Simulation summary

[r2SCAN molecular dynamics] clean W(100), one impact of a neutral 8 eV He atom, incident along the normal, on a line that passes 0.53 Å from W at the top and 1.73 Å from W 1.5 Å below the top, slab at 0 K (remark: one trajectory, not a mean): greatest depth of the He (below the host's highest atom, negative above it) = -1.10 Å, closest approach of the projectile to any W atom = 1.26 Å, greatest recoil energy of any of the slab's W atoms = 0.43 eV